DFT results

compound, space group, method, result
cubic perovskite GeTiO3, -, DFT-PBE, density 4.780 g/cm³; mean distance to the nearest neighbour 2.102 Å; lattice constant a 3.883 Å; mean distance from the Ge site to its 12 nearest neighbours 2.745 Å
InSbS3, C2/m, PBE+D3(BJ), density 4.866 g/cm³; mean distance to the nearest neighbour 2.630 Å; lattice constant a 17.94 Å; lattice constant b 3.838 Å; lattice constant c 6.649 Å; β of the conventional cell 97.15 °
ScYAl2O6, P-3m1, DFT-PBE, density 4.170 g/cm³; mean distance to the nearest neighbour 1.937 Å; lattice constant a 3.359 Å; lattice constant c 11.56 Å; mean distance from the Y site to its 6 nearest neighbours 2.237 Å
GaAlAs2, P3m1, DFT-PBEsol, density 4.499 g/cm³; mean distance to the nearest neighbour 2.451 Å; lattice constant a 3.996 Å; lattice constant c 19.74 Å; mean distance from the As site to its 4 nearest neighbours 2.454 Å
ZnSn3O4, P4mm, rev-vdW-DF2, density 5.699 g/cm³; mean distance to the nearest neighbour 2.157 Å; lattice constant a 3.869 Å; lattice constant c 9.450 Å; mean distance from the Zn site to its 4 nearest neighbours 2.007 Å
NaCrNbS4, P2/m, DFT-PBE, density 3.413 g/cm³; mean distance to the nearest neighbour 2.481 Å; lattice constant a 5.845 Å; lattice constant b 3.455 Å; lattice constant c 7.383 Å; β of the conventional cell 104.9 °
Ag6MnO4, P63mc, DFT-PBEsol, density 7.903 g/cm³; mean distance to the nearest neighbour 2.025 Å; lattice constant a 8.530 Å; lattice constant c 5.110 Å; mean distance from the Ag site to its 3 nearest neighbours 2.556 Å
ZrSiO, P4/nmm, DFT-PBEsol, density 5.754 g/cm³; mean distance to the nearest neighbour 2.231 Å; lattice constant a 3.280 Å; lattice constant c 7.261 Å; mean distance from the O site to its 9 nearest neighbours 2.561 Å